With PBEsol+D3, we obtain for B2AsP (Pmc21) (remark: doubtful: it includes the strain energy of another functional's geometry) a formation energy referenced to the P63mc phases of BP and BAs of 6.613 meV atom⁻¹.